Calculations on the point defect Co_i in sapphire (Al2O3) (charge 0, spin 1/2, about C1 symmetry, nucleus: Al with 6 O at 1.89 to 1.95 Å, 2.31 Å from the atom with the most spin) with DD-PBE0 on HSE06 geometries (remark: this charge is never the stable one; the isotropic part lacks core polarization) yield an isotropic ²⁷Al hyperfine coupling a of -14.0 MHz and an axial ²⁷Al hyperfine coupling b (A∥ = a + 2b) of 1.28 MHz.
Calculations on Mg on Al's site next to Zr on Al's site in wurtzite AlN (P63mc) (charge +1, spin 1/2, about Cs symmetry, nucleus: Al with 4 N at 1.89 to 1.90 Å, 2.85 Å from the atom with the most spin) with DD-PBE0 on HSE06 geometries (remark: rough, as it's sensitive to the k-mesh; the isotropic part lacks core polarization) yield an isotropic ²⁷Al hyperfine coupling a of 9.08 MHz and an axial ²⁷Al hyperfine coupling b (A∥ = a + 2b) of 0.45 MHz.